DFT results

compound & symmetry & functional & remark & magnetic moment [μ_B/atom] \\
\hline
C15 HfMo$_{2}$ & - & r²SCAN & - & 0.00 \\
Co$_{5}$AlTe$_{2}$ & I4/mmm & r²SCAN & the magnetic order is undecided & 0.83 \\
Hf$_{2}$NbN$_{3}$ & Cmcm & r²SCAN & - & 0.00 \\
ZnThN$_{2}$ & Pnma & r²SCAN & - & 0.00 \\
gallium orthovanadate & C2/m & PBEsol & - & 0.00 \\
GaTaTe$_{2}$ & P$\bar{6}$m2 & r²SCAN & - & 0.00 \\
Be4Zn2As2Te3 & I-4m2 & r²SCAN & - & 0.00 \\
V$_{6}$CrIr & I4/mmm & r²SCAN & - & 0.00 \\
Ag$_{2}$AuIn$_{3}$O$_{6}$ & C2/m & r2SCAN+rVV10 & - & 0.00 \\
lithium metagallate & I$\bar{4}$2d & HSE06 & - & 0.00 \\
KSr$_{4}$P$_{2}$I$_{3}$ & R$\bar{3}$m & r²SCAN & - & 0.00 \\
NbFeGa$_{2}$ & Pbam & r²SCAN & - & 0.00 \\
Zn$_{3}$Al$_{6}$SiP$_{4}$Se$_{8}$ & P2 & r²SCAN & - & 0.00 \\
Mn2Co3Ni & Cmmm & r²SCAN & - & 2.10 \\
Na3Pr2YO6 & C2/c & r2SCAN+rVV10 & 4f moments left out & 0.00 \\
GdIn$_{7}$Se$_{19}$S & P2$_{1}$ & r²SCAN & the magnetic order is undecided & 0.25 \\
HfTiSiN4 & P4122 & r²SCAN & - & 0.00 \\
BaVO3Cl & Pnma & r²SCAN & - & 0.00 \\
Ba$_{4}$InN$_{2}$ & C2/m & r2SCAN+rVV10 & - & 0.00 \\
Pt$_{2}$Ag$_{2}$B & P4/mbm & r²SCAN & - & 0.00 \\
Fe7Rh6 & R-3 & r²SCAN & - & 2.00 \\
Sr$_{3}$Ag$_{2}$S$_{4}$ & R$\bar{3}$m & r2SCAN+rVV10 & - & 0.00 \\
Sc2Hf3Ge4 & Pnma & r²SCAN & the magnetic order is undecided & 0.10 \\
lithium zirconium oxide & Cmmm & r²SCAN & - & 0.00 \\